DFT-r2SCAN gives boron diffusing interstitially in magnesium oxide (MgO) (path: the lowest for long-range travel, charge -1) (remark: the supercell may bias an open shell's anisotropy; not checked against measurements) a lowest eigenvalue of the saddle-point elastic dipole tensor relative to the orientation-averaged ground state (positive for lattice expansion) of -8.2 eV, a ΔP$_2$ (ΔP$_1$ ≤ ΔP$_2$ ≤ ΔP$_3$), principal values of the saddle-point elastic dipole minus the orientation-averaged ground-state dipole, positive = expansive of 0.9 eV and a highest principal value of the activation elastic dipole tensor (saddle point minus orientation-averaged ground state, positive for expansion) of 14.7 eV.

rev-vdW-DF2 gives SiClF$_3$* -> SiClF$_2$* + F* on PtSi(011) with Si termination, in the b < a < c setting a transition-state Si–F bond length for the bond being broken of 1.78 angstrom, an imaginary frequency of the transition state (magnitude, rigid slab) of 157 1/cm, a transition-state net Bader charge of the adsorbate of -0.47 e and a zero-point energy contribution to the forward activation barrier of -0.05 eV.

DFT (LDA) predicts that perovskite SrTiO3 with 1 Ga for Ti and 1 Ta for Ti in 8 formula units (lowest arrangement found, stress-free, space group R-3, pseudocubic axes a ≤ b ≤ c, single domain at 0 K and fixed strain) (remark: the same calculation in r2SCAN+rVV10 missed its lab check; a very soft mode makes the permittivity uncertain along one axis; functionals disagree over twofold along one direction; functionals disagree on whether it's polar; omits the quantum motion that keeps real SrTiO3 non-polar) has a minimum eigenvalue of the total (electronic + ionic) dielectric tensor of 310, a median eigenvalue of the static permittivity tensor ε$_s$ of 310 and a maximum static dielectric eigenvalue ε$_{max}$ of 1040.

LAK on r²SCAN geometries gives a Ga atom (neighbours O at 1.82, 1.82, 1.85 and 1.86 Å; nearest metal In at 2.81 Å; 2.46 Å from the defect) at interstitial H (charge 0; as unbonded H; nearest metals Zn at 2.3 Å, Ga at 2.5 Å, Zn at 2.7 Å, Ga at 2.7 Å and In at 2.7 Å) in amorphous oxide with a metal composition of In:Ga:Zn = 1:2:1 (remark: a learned potential made the glass; this form is never the stable one in HSE06) a site-projected s spin magnetisation (PAW sphere) of -0.003 electrons, an on-site p spin magnetisation within the PAW radius of -0.005 electrons and a d-orbital spin population in the atom's PAW sphere of 0.000 electrons.

dielectric-dependent range-separated hybrid r²SCAN predicts that Cl_Se defect in a free-standing 1T-PtSe$_2$ monolayer (remark: such values missed their lab check) has a (+1/0) CTL above the VBM of 1.19 eV, a (+1/0) CTL below the CBM of 1.29 eV, a vacuum-referenced (+1/0) charge transition level of -5.25 eV, a (0/−1) CTL above the VBM of 2.12 eV, a (0/−1) CTL below the CBM of 0.35 eV and a vacuum-referenced (0/-1) charge transition level of -4.32 eV.

DFT-PBEsol gives monoclinic (P21/c) ZrO2 with Lu on 3.12% of the cation sites and Ta on 3.12% of the cation sites (stress-free, one quasi-random Zr30LuTaO64 cell) (remark: not checked against measurements) an average high-frequency dielectric constant ε$_∞$ of 5.31.

r²SCAN+rVV10 gives pristine GaAs(110) after adsorption of 0.7 HF/nm² (1.35 nm² cell) an average Bader charge on added F atoms coordinated to 1 Ga of -0.75 e and an average F–Ga distance for added F with 1 bonded Ga neighbours of 1.775 angstrom.

DFT-r2SCAN predicts that an O atom (of a hydroxyl; neighbours Zn at 2.00 Å (which has 4 O), Zn at 2.06 Å (4 O), In at 2.26 Å (5 O); H at 1.000 Å; 1.0 Å from the defect) at interstitial H (charge +1; as a hydroxyl; nearest metals Zn at 2.5 Å, In at 2.5 Å, Ga at 2.5 Å, Zn at 2.6 Å and In at 2.7 Å) in amorphous oxide with a metal composition of In:Ga:Zn = 1:3:2 (remark: not checked against measurements; a learned potential made the glass; without the cell's charged background, about 0.2 eV higher per unit of positive charge; with the core hole its sign may differ) has an O 1s binding energy shift without final-state effects, relative to the O average in the defect-free film of 0.78 eV and a change in the atom's initial-state O 1s binding energy on introducing the defect of 1.40 eV.

rev-vdW-DF2 gives monolayer SnS$_2$ on monolayer GaS (parallel, AbbA BcA stacking) (sites lettered from the bottom, anions in capitals, strained to a common lattice) (remark: not checked against measurements) a VB edge position relative to E$_{vac}$ on the upper side of -6.351 eV and a vacuum-aligned CBM (top-side vacuum reference) of -5.401 eV.

r²SCAN+rVV10 gives HfO$_2$:(Al,Ta) in the polar Pca2₁ phase, on 6.25% and 6.25% of cation sites respectively (stress-free, one quasi-random Hf28Al2Ta2O64 cell, uniform polarization reversal through the tetragonal structure) (remark: the tetragonal structure is distorted) a transition-state cell volume normalized per cation site of 33.23 Å³ and a calculated electronic band gap (at the transition state) of 4.34 eV.

PBEsol on r²SCAN geometries gives vacancy-mediated migration of zinc in titanium disilicide (TiSi$_2$) (Fddd) (on Si's site, paired with a vacancy of Si, axes a < b < c) (remark: not checked against measurements; activation energies built on it missed their lab check) a barrier to migration parallel to the (001) plane of 0.89 eV, an E$_m$ (3D), upper bound of 0.92 eV and a maximum saddle-point energy of the dopant-moving jumps, with the lowest dopant–vacancy pair as zero of 0.83 eV.

DFT-r2SCAN gives wurtzite Al0.75Sc0.25N with La on 8.33% of the cation sites ((0001) film at +1% biaxial strain, one quasi-random Al32Sc12La4N48 cell, uniform polarization reversal through the layered hexagonal structure) (remark: the same calculation in r2SCAN+rVV10 missed its lab check; real films switch at far lower fields) an intrinsic coercive field from max. dE/dP along the path, forward switching of 25.4 MV/cm and an ideal coercive field from the steepest point of the switching energy profile, backward of 24.2 MV/cm.

r²SCAN+rVV10 gives the reaction O-H* + AlHMe2 → O-AlMe2* + H2 (AlHMe2 = hydridodimethylaluminium) on methylated amorphous SiO$_2$ with 2.8 Si-CH$_3$/nm² and 1.4 OH/nm² (model of SiOCH) (1.45 nm² cell) (remark: one patch of a glass that a learned potential made; the slab may have a lower form) a Bader charge on the reacting O atom in the transition state of -1.56 e and a Bader charge on the reacting Al atom in the transition state of 2.40 e.

DFT-HSE06 predicts that a vacancy on the phosphorus sublattice in indium phosphide (InP) (net spin 0 μB at charge +1 and 1 μB at charge 0) (remark: one charge is never the lowest (negative U); such barriers missed their lab check, and real ones can be far lower) has a classical electron capture barrier at charge +1 from the configuration coordinate diagram of 0.05 eV, an electron capture barrier from Marcus theory (initial charge state +1) of 0.05 eV and a hole capture barrier from Marcus theory (initial charge state 0) of 0.43 eV.

r²SCAN+rVV10 gives an inhibitor layer of benzenethiol (bound by PhSH → C6H5* + S* + ½ H2) on bare Mo(110) (1.54 nm² cell) (remark: this method missed its lab check on layers' densities and losses; the first product reacted further; this form may be reached only by further steps) a saturation uptake per unit area, until sites run out or further molecules gain over 2.0 eV less than the first of 2.0 molecules per nm².

r²SCAN+rVV10 predicts that antipolar Pbca-HfO$_2$ with 6.25% of the host cations replaced by lutetium and 1.56% of the oxygen sites left vacant to compensate (stress-free, one quasi-random Hf30Lu2O63 cell) has an effective coordination of Lu atoms of 6.4, a mean bond length of lutetium atoms of 2.214 angstrom, an effective coordination of Hf atoms of 6.8, a mean bond length of hafnium atoms of 2.131 angstrom, an effective coordination of O atoms of 3.4 and a mean bond length of oxygen atoms of 2.133 angstrom.